Within scalar-relativistic ωB97M-V, the zirconium–platinum neutral-atom pair in isolation (lowest electronic state found, head-on collision, vs. center-of-mass energy) (remark: not checked against measurements) is found to have a distance of closest approach (at 300 eV) of 0.954 Å, a distance of closest approach (at 1000 eV) of 0.720 Å and a distance of closest approach (at 3000 eV) of 0.527 Å.
Within RPBE, F in an interstitial position (F(i)) in Co [No. 225] (ferromagnetic host, exposed to HF and H2 at 1 bar each, provided no compound precipitates) (remark: not checked against measurements) is found to have a log10 of the solubility in F atoms per host atom (100 °C) of -59.1, a log10 of the solubility in F atoms per host atom (400 °C) of -34.7 and a log10 of the solubility in F atoms per host atom (800 °C) of -23.3.
the gas-phase reaction AlEt3(AsH3) → AlEt3 + AsH3 was studied in PBE0-D3(BJ), where its Al-As distance to the leaving ligand in the reactant equals 2.714 Å, its total Wiberg-Mayer bond order to the leaving ligand equals 0.43, its relaxed force constant of the bond that breaks equals 34 N/m, its Bader charge on the leaving ligand in the reactant equals 0.04 e and its electronic dissociation energy to unrelaxed fragments equals 60 kJ/mol.
the aqueous cleavage of the Si-Ge bond of Si(GeH3)(OH)2-GeH3 (a cluster model of SiGe) by HF with acetic acid (3 further explicit waters, etchant at 1 mol/L, its parts already together, associative path) was studied in LC-ωPBE-D3(BJ)/SMD//B3LYP-D4 (remark: this method missed its lab check; ωB97M-V's barriers for Ge and SiGe are far above those from measured etch rates), where its Gibbs energy barrier at 25 °C (largest rise from the reactants or any minimum reached first) equals 71.2 kJ/mol and its log10 of the Eyring rate per bond in s⁻¹ (25 °C, 1 mol/L of preassociated etchant) equals 0.3.